First-principles data

MS2 gives a 4H-silicon carbide(10-10) slab (5.3 Å film, hydrogen-capped) a CBM depth below vacuum of 1.8 eV.
PBE predicts that a neutral Te-on-Pt antisite in PtNiTe2 in P-3m1 (36-atom cell) has an average outward movement of the atoms coordinating the defect site of 0.138 Å and a maximum change in position of a host atom of 0.183 Å.
PBEsol predicts that a neutral indium vacancy in antiperovskite La3InC (40-atom cell) has an average outward movement of the atoms coordinating the defect site of 0.079 Å and a maximum change in position of a host atom of 0.079 Å.
PBEsol gives a (010)-cut slab of CoNiSi2 (about 12 Å thick (on the ordered crystal's own axes), with Pt for the outermost Co) an avg. NN distance rNN of 2.280 Å, a vertical distance between the top and bottom atoms of 10.79 Å and a distance from a substituent to the closest unsubstituted atom of the slab of 2.310 Å.
PBE predicts that a tetragonal Fe2PtPd(100) slab in I4/mmm (5.7 Å film) (remark: doubtful: it includes the strain energy of another functional's geometry) has a specific surface energy of 2.0 J m⁻².
vdW-DF gives monoclinic In2Ga2AsPSb2 in Cm (remark: doubtful: it includes the strain energy of another functional's geometry) an InGaAsSb–InGaPSb mixing energy (Cm endmembers as reference) of 9.226 meV/atom.
PBEsol gives spinel magnesium scandium sulfide an effective mass of electrons of 0.51 m0.
PBEsol gives an orthorhombic Pb5S4Se(010) slab in Immm (11.9 Å film) a specific surface energy of 0.2 J m⁻².
PBE0@PBE gives a (010)-cut slab of MgZn2S3 (about 12 Å thick ({110} on the underlying cubic axes), with Te for the outermost S) a CBM depth below vacuum of 2.6 eV.
PBEsol gives the (001) surface of MnS2 in Pa-3 (8.2 Å film) (remark: doubtful) a specific surface energy of 1.1 J m⁻².
PBEsol gives orthorhombic barium monosilicide in Cmcm a near-Fermi-level density of states (DOS, window half-width ≈ 0.2 eV) of 0.336 states/eV per atom.
PBE predicts that a sheet of NbO2 (remark: doubtful) has a near-Fermi-level density of states (DOS, window half-width ≈ 0.4 eV) of 0.591 states/eV per atom.
PBEsol gives Au3AsS3 in R3c a lattice parameter a of 10.55 Å, a c-axis lattice parameter of 8.975 Å, a mass density of 8.770 g/cm^3, an avg. NN distance rNN of 2.308 Å and a mean As–neighbor distance (3 nearest neighbors) of 2.347 Å.
MACE-MPA-0 (machine-learned potential) gives a tetragonal Co2ZnSn(110) slab in P4/mmm (8.6 Å film) a specific surface energy of 1.0 J m⁻².
r²SCAN+rVV10 predicts that the (100) surface of Al5N3As2 in I-4m2 (7.1 Å film) has a CBM depth below vacuum of 3.7 eV.
r2SCAN gives SrBiSbO6 in P312 a cell volume per atom of 15 Å^3/atom.
PBE predicts that Zr substituting for La in rock-salt LaAs in Fm-3m (1 in 27) (remark: doubtful: it includes the strain energy of another functional's geometry) has a substitution energy E_sub of 1.1 eV.
PBE predicts that orthorhombic SnSiO4 in Pmn2_1 has a theoretical lowest direct band-gap energy E_dir of 1.756 eV.
PBEsol predicts that a monoclinic Ga3AlPAs3(010) slab in Cm (7.9 Å film) has an ionization energy of 5.2 eV.
PBE gives a trigonal GaAlN2(11-20) slab in P3m1 (9.5 Å film) a specific surface energy of 1.9 J m⁻².
PBEsol gives a (0001) film of MgCd3 (about 10 Å thick) a lattice parameter a of 6.153 Å, an avg. NN distance rNN of 3.060 Å and a vertical distance between the top and bottom atoms of 7.823 Å.
HSE06 predicts that a (11-20)-cut slab of CaAl2Si2 (about 8 Å thick, with Y for the outermost Ca) (remark: doubtful: this k-mesh is coarse for a metal) has a vacuum work function of 3.8 eV.
AM05 gives rhombohedral CoCu in R-3m (remark: doubtful: it includes the strain energy of another functional's geometry) a formation energy of 0.2 eV/atom.
r²SCAN+D3(BJ)-ATM gives a two-dimensional (2D) nanosheet of monoclinic NbMoReS6 in Cm (3 layers) a cleavage energy of 0.3 J m⁻².
HSEsol predicts that a two-dimensional (2D) nanosheet of monoclinic Bi2Sb2Se3Te3 in Pm (2 layers) (remark: doubtful) has an ionization energy of 5.8 eV.
PW91 predicts that tetragonal Co4HfZrSi4 in P4/mmm (remark: doubtful: it includes the strain energy of another functional's geometry) has a formation energy of -0.8 eV/atom.
PET-OMAD-S (machine-learned potential) gives tetragonal KNa3In4Te8 in P422 a polycrystalline shear modulus in the Voigt-Reuss-Hill approximation of 9.40 GPa, a modulus of elasticity (Hill average) of 24.51 GPa, a highest phonon frequency at q = 0 for the cell used in the calculation of 189.4 cm^-1, a KInTe2–NaInTe2 mixing energy (I4/mcm endmembers as reference) of 3.214 meV/atom, a νH of 0.304 and a polycrystalline longitudinal elastic wave velocity vl of 2.495 km/s.
PBE gives a trigonal InAlNSb(11-20) slab in P3m1 (3.9 Å film) a CBM depth below vacuum of 3.7 eV.
PBE gives a neutral Ag vacancy (site 4 of 4) in Ag6SnSb in Pmm2 (32-atom cell) a near-Fermi-level density of states (DOS, window half-width ≈ 0.4 eV) of 0.289 states/eV per atom.
HSE06@PBE gives a two-dimensional (2D) nanosheet of monoclinic Mo2S3Se in C2/m (2 layers) a CBM depth below vacuum of 4.1 eV.
r2SCAN predicts that substitutional silver on the silicon site (site 1 of 2) in coesite (silica) in C2/c (1 in 8) has a net magnetic moment of the simulation cell (spin only) of 1 μB and a maximum local spin moment of 0.402 μB.
r2SCAN predicts that AgCuAl3 in P3m1 has a lattice parameter a of 4.219 Å and a c-axis lattice parameter of 5.207 Å.